Computed values

RPBE predicts that Mo→Ru substitution (Mo in place of Ru) at the Σ3 (112)[1-10] symmetric tilt GB in CsCl-structure RuAl (one impurity atom per 0.87 nm²) (remark: not checked against measurements) has a segregation energy from a substitutional site in bulk RuAl (negative if bound) (most stable site) of -0.63 eV.